DFT results

When Hg5S2Se2Te (Imm2) is calculated with Stillinger-Weber (force field), the bulk modulus B_0 is 55 GPa.

When MnFe2Ni9 (Cmmm) (-1.5% biaxial strain in the (001) plane, other dimensions held) is calculated with MEAM (force field), the E_strained − E_unstrained is 6.676 meV per atom and the ⟨σ_∥⟩ (tension positive) is -6.574 GPa.